{"formula": "hexagonal CdSnS2(11-20) surface", "sg": "P6_3mc", "case": "6.0 Å thick film", "xc": "HISS", "IP [eV]": 5.74}